* tetragonal AuAlSiSe4 (I-4, no. 82): PBEsol wavenumber of the lowest-lying optical phonon at the Brillouin zone centre (negative if imaginary) 37.05 cm^-1, relative permittivity ε_r (electronic contribution, averaged over directions) 9.071, long-wavelength index of refraction (isotropic average) 3.012